Computed values

## amorphous In-Ga oxide (In:Ga = 3:1), In atom (bonded to 5 O; 3.23 Å from the defect) at interstitial H (charge -1; as a hydroxyl; nearest metals In at 2.6 Å, In at 2.6 Å, In at 2.9 Å, In at 3.2 Å and In at 3.5 Å)
r²SCAN results
remark: not checked against measurements; a learned potential made the glass; metals trap two of the electrons, and in HSE06 such forms are almost never as stable as charge +1; without the cell's charged background, about 0.2 eV higher per unit of positive charge; with the core hole its sign may differ
In 1s XPS binding energy shift (initial-state approximation) referenced to the mean of all In sites in the defect-free film: -0.06 eV
initial-state In 1s core-level binding energy shift relative to the same atom in the defect-free structure: -0.04 eV